Simulation summary

crystal & symmetry & functional & result \\
\hline
ScZr4Ti3Fe16 & P-43m & DFT-PBEsol & density 7.59 g/cm³; energy above competing phases 11 meV/atom; states at Fermi level 0.89 per eV per atom \\
AgInF4 & R-3m & DFT-r2SCAN & energy of formation -2.24 eV/atom \\
SrZnNiO3 & Pmc21 & r²SCAN+U & density 5.92 g/cm³; energy above competing phases 59 meV/atom \\
VAsO4F & P212121 & r²SCAN+U+rVV10 & density 3.45 g/cm³; energy above competing phases 68 meV/atom \\